First-principles data

Crystal  Symmetry  Case  Functional  Result
SrMg2H6  P-31m  -2.25% biaxial strain in the (11-20) plane, other dimensions held  r2SCAN  energy relative to the unstrained cell 3.903 meV/atom; mean in-plane stress, positive in tension -2.232 GPa
TaLi₇O₆  #146  -1.2% biaxial strain in the (0001) plane  PBEsol  energy relative to the unstrained cell 1.525 meV/atom; mean in-plane stress, positive in tension -2.266 GPa
Ga₂CS  #122  -2.4% biaxial strain in the (100) plane  r2SCAN  energy relative to the unstrained cell 11.52 meV/atom; mean in-plane stress, positive in tension -5.029 GPa
Sc2GaAlN4  P2/m  +2% uniaxial strain along [100], other dimensions held  r2SCAN  energy relative to the unstrained cell 5.295 meV/atom; uniaxial stress, positive in tension 8.556 GPa
Mn2CoSn  F-43m  +2% biaxial strain in the (111) plane, other dimensions held  MACE-MPA-0 (machine-learned potential)  energy relative to the unstrained cell 10.02 meV/atom; mean in-plane stress, positive in tension 5.527 GPa
CNH₆F  #160  +0.5% biaxial strain in the (0001) plane  PBEsol+D3(BJ)  energy relative to the unstrained cell 0.058 meV/atom; mean in-plane stress, positive in tension 0.237 GPa
ZrTe₂S₆  #12  -2% biaxial strain in the (001) plane  PET-OMat-S+D3(BJ) (machine-learned potential)  energy relative to the unstrained cell 3.991 meV/atom; mean in-plane stress, positive in tension -1.441 GPa
thortveitite-type scandium disilicate  -  +1.2% biaxial strain in the (001) plane  rigid-ion Morse (force field)  energy relative to the unstrained cell 2.343 meV/atom; mean in-plane stress, positive in tension 2.640 GPa
SnMg₃SrN₄  #8  +0.75% biaxial strain in the (001) plane  r2SCAN+rVV10  energy relative to the unstrained cell 0.853 meV/atom; mean in-plane stress, positive in tension 1.274 GPa
SnRhZrLi  #216  -0.75% biaxial strain in the (001) plane  r2SCAN  energy relative to the unstrained cell 1.460 meV/atom; mean in-plane stress, positive in tension -1.524 GPa
potassium lanthanum sulfide  #166  +1.5% uniaxial strain along [1-100]  revTPSS  energy relative to the unstrained cell 1.325 meV/atom; uniaxial stress, positive in tension 1.007 GPa
In7PAs6  R3m  +1% uniaxial strain along [11-20]  r2SCAN  energy relative to the unstrained cell 0.688 meV/atom; uniaxial stress, positive in tension 0.780 GPa